Calculated properties

## monoclinic BaN6 [P21/m]
HSE results
volume per atom: 16 Å3/atom

## tetragonal ordered Sn0.5Ge0.5O [P4/nmm], +2% [100] uniaxial strain
r²SCAN+rVV10 results
volume per atom: 15 Å3/atom

## Na2InGaSe4 [I-4], at 1.5 GPa
LDA results
remark: doubtful: it relaxed to a cell whose proportions differ from the given one's by over 8%
volume per atom: 25 Å3/atom

## orthorhombic ordered Ga0.75Al0.25P [Amm2]
r²SCAN results
volume per atom: 20 Å3/atom

## rhombohedral B2AsSb [R3m]
GGA-PBEsol results
volume per atom: 16 Å3/atom

## rhombohedral ordered Ga0.5Al0.5P [R3m], at 6 GPa
GFN1-xTB (tight binding) results
volume per atom: 20 Å3/atom

## MgZn2In2Se6 [P1], +2% biaxial strain in the (100) plane
r²SCAN results
volume per atom: 27 Å3/atom

## monoclinic HfTeSe [C2/m]
r²SCAN+D3(BJ) results
volume per atom: 28 Å3/atom